Calculations on a (100)-oriented Ca1 In1 Mg1 surface (space group P4/nmm) (4.4 Å film) with DFT (PBEsol) yield a work function of 3.3 eV.
With SG4, we obtain for Ga1 H6 K2 Na1 (space group Fm-3m) an electron effective mass of 0.35 m_e.